{"compound": "Ca2LaInS4", "space_group": "P2/m", "system": "+1.2% biaxial strain in the (001) plane", "method": "r²SCAN", "longest distance from In to its first shell of neighbours [Å]": 3.111, "strain normal to the (001) plane [%]": -1.295}
{"compound": "Ti3SiB", "space_group": "Cmcm", "system": "on the lattice of Ti3SiC", "method": "r2SCAN+SOC", "density of states within about 0.2 eV of the Fermi level [states/eV per atom]": 0.610}
{"compound": "Nb3ZrBi2P2", "space_group": "P3m1, no. 156", "method": "HSE06", "formation energy [eV/atom]": -0.65}
{"compound": "C4H8N10O8", "space_group": "P-1, no. 2", "system": "+1.6% (010) biaxial strain", "method": "r2SCAN+rVV10", "calculated smallest direct gap [eV]": 2.927}
{"compound": "MnAl2Ge", "space_group": "Cmcm, no. 63", "method": "PET-OMat-S (machine-learned potential)", "shear modulus (Hill average) [GPa]": 61.15, "Young's modulus (Hill average) [GPa]": 156.6, "Poisson's ratio (Hill average)": 0.280, "longitudinal speed of sound in a polycrystal [km/s]": 6.274, "transverse speed of sound in a polycrystal [km/s]": 3.466, "elastic Debye temperature [K]": 468.3}
{"compound": "TaRh", "space_group": "Cmmm, no. 65", "method": "r²SCAN", "calculated band gap [eV]": 0.00, "experimental value": "TaRh (phase not stated): band gap = 0 eV (a metal, no gap)"}
{"compound": "C5H4Cl2OS2", "space_group": "C2/c", "system": "on the lattice of C5H4Br2OS2", "method": "r2SCAN+D3(BJ)", "mean distance to the nearest neighbour [Å]": 1.340, "mean distance from the Cl site to its first shell of neighbours [Å]": 1.821}
{"compound": "In2Al2PSb3", "space_group": "P-4m2", "method": "N12", "bulk modulus [GPa]": 54}